extra B atom at an interstitial site in an amorphous HfO$_{2}$ stack between TiN(001) electrodes, O-enriched by 5.2 per nm², distance to the outermost electrode plane 2.4 Å, interface 1, sheet density 8.6×10¹³ cm⁻² / PBEsol (remark: one site in one model; includes a wider rearrangement of the stack; not checked against measurements) / formation energy at the electrode's Fermi level (against α-rhombohedral B): -2.04 eV
the aqueous equilibrium [WO(OH)4(H2O)]⁻ ⇌ [WO(OH)5]²⁻ + H⁺ / LC-ωPBE-D3(BJ)/SMD//B3LYP-D4 with no outer waters and a literature proton hydration energy (remark: the same calculation in ωB97M-V/SMD missed its lab check; the method's mean absolute error on like measurements is 4.1 log units) / −log₁₀ K$_{a}$ (T = 25 °C): 18.2